Computed values

SnGe5 [P63mc] was studied in r²SCAN (remark: metallic, and in good metals electrons carry most of the heat; the lattice part leaves out scattering by electrons, so may be too high), where its lowest zone-center optical phonon frequency (negative if imaginary) equals 34.87 cm-1, its κl,avg (300 K) equals 25.97 W/(m·K), its κ_lat ⊥ c at 300 K equals 30.68 W/(m·K), its lattice contribution to the c-axis thermal conductivity at 300 K equals 16.53 W/(m·K) and its average κL at 300 K (isotopically pure) equals 28.80 W/(m·K).
Within r2SCAN+rVV10, ZrMoSe4 [C2/m] is found to have a lowest zone-center optical phonon frequency (negative if imaginary) of 76.02 cm-1.
brookite (TiO2) (+1.6% [001] uniaxial strain) was studied in r2SCAN+D3(BJ)-ATM, where its lowest zone-center optical phonon frequency (negative if imaginary) equals 121.6 cm-1, its average high-frequency dielectric constant equals 6.336 and its orientationally averaged refractive index in the long-wavelength limit equals 2.517. As measured, unstrained TiO2 (brookite, Pbca) has a refractive index of 2.58. As measured, unstrained TiO2 (rutile, P42/mnm) has an electronic permittivity of 7.37 (weighted mean over directions).
BaTiN2 [I-42d] was studied in SevenNet-0+D3(BJ) (machine-learned potential), where its lowest zone-center optical phonon frequency (negative if imaginary) equals 87.15 cm-1.
CdI2-type SiS2 (-0.5% [11-20] uniaxial strain) was studied in PBEsol+D3(BJ), where its lowest zone-center optical phonon frequency (negative if imaginary) equals 251.5 cm-1.
Within r²SCAN, ThCdNAs [R-3m] (-1.5% [11-20] uniaxial strain) is found to have a lowest zone-center optical phonon frequency (negative if imaginary) of 61.40 cm-1.
beta-AuSe [C2/m] (+1% [001] uniaxial strain) was studied in rVV10, where its lowest zone-center optical phonon frequency (negative if imaginary) equals 52.95 cm-1.
Within r²SCAN, CaAuAs [P63mc] (remark: doubtful) is found to have a lowest zone-center optical phonon frequency (negative if imaginary) of 22.29 cm-1.